Simulation summary

The (11$\bar{2}$0) facet of CuPt-ordered GaP$_{0.5}$As$_{0.5}$ (7.8 Å slab) was studied in GGA-PBEsol, where its CBM depth below vacuum equals 4.13 eV.

Within vdW-DF2, Sn$_{2}$Ag$_{3}$Cu$_{3}$Sb$_{2}$ [Pm] (remark: doubtful) is found to have a N(E) within ~0.4 eV of E$_{F}$ of 0.463 states/eV per atom.

Substitutional Cd on the Zn site (CdZn) in ZnIrY [P31m] (1 in every 9 substituted) was studied in r2SCAN+SOC, where its N(E) within ~0.4 eV of E$_{F}$ equals 0.460 states/eV per atom.

A neutral interstitial H atom (H$_{i}$) in Sn$_{4}$Ge$_{2}$S$_{3}$Te$_{3}$ [Pm] (24-atom supercell, referenced to the pure elements) was studied in BLYP (remark: doubtful: it includes the strain energy of another functional's geometry), where its energy of formation equals 1.45 eV.

Within GGA-PBEsol, Zn4Sn2SiGeN8 [Pm] is found to have a V/N of 12.0 Å³/atom.

Within LDA, a sheet of orthorhombic PdS$_{2}$ (2L) is found to have an IP of 5.44 eV.

AlPd$_{3}$Pt$_{4}$ [I4/mmm] was studied in r2SCAN+D3(BJ)+SOC, where its N(E) within ~0.4 eV of E$_{F}$ equals 0.899 states/eV per atom.

The (001) facet of Cr$_{2}$V$_{3}$ [I4/mmm] (21.8 Å slab) was studied in r²SCAN, where its N(E) within ~0.2 eV of E$_{F}$ equals 1.016 states/eV per atom.

A neutral Ir vacancy (site 2 of 3) in TaIr5 [Cmmm] (36-atom cell, Ta-rich) was studied in r2SCAN+SOC (remark: doubtful), where its energy of formation equals 1.72 eV.

The (11-20) surface of MgPbF6 [R-3] (5.3 Å film) was studied in r²SCAN, where its mean NN distance equals 1.953 angstrom, its distance between the top and bottom atomic planes of the slab equals 5.734 angstrom and its shortest interatomic contact equals 1.884 angstrom.

Within MACE-MPA-0 (machine-learned potential), substitutional Cd on the Ga site (CdGa) (next to 6 Ga and 6 Ti) in Ga$_{2}$TaTi$_{3}$N$_{2}$ [P3m1] (1 in every 8 substituted) is found to have an energy of substitution of 1.17 eV.

Bi substituting for Te in Sn2S3Te [P3m1] (1 in 4) was studied in LDA, where its energy of substitution equals 0.04 eV.

The (0001) facet of Al$_{2}$ZnNi$_{2}$ [P$\bar{3}$m1] (9.7 Å slab) was studied in LDA (remark: doubtful: it includes the strain energy of another functional's geometry), where its surface formation energy equals 1.84 J/m².

Ga substituting for Si (9-fold site) in Zr5Si3 [Fmmm] (1 in 12) was studied in r2SCAN+D3(BJ)-ATM+SOC, where its energy of substitution equals 0.94 eV.

A (11-20) film of CaGe$_{2}$ (roughly 10 Å in thickness, outermost Ca sites occupied by Ba) was studied in MS-PBEl, where its workfunction equals 2.28 eV.

Within HSE06, Mg6Y6PdPtAg2Al2 [P-6] is found to have a calculated energy band gap of 0.00 eV.